Calculated properties

We ran HSE06 on an oxygen–tin divacancy (VO–VSn) in rutile O<sub>2</sub>Sn (charge -1, spin 1/2, about C1 symmetry, nucleus: Sn with 6 O at 2.02 to 2.08 Å, 3.93 Å from the atom with the most spin) (remark: the isotropic part lacks core polarization) and found that its smallest-magnitude ¹¹⁹Sn A-tensor principal component is 18.8 MHz, its principal ¹¹⁹Sn hyperfine coupling constant of intermediate magnitude is 19.8 MHz and its largest-magnitude principal value of the ¹¹⁹Sn hyperfine tensor is 20.1 MHz.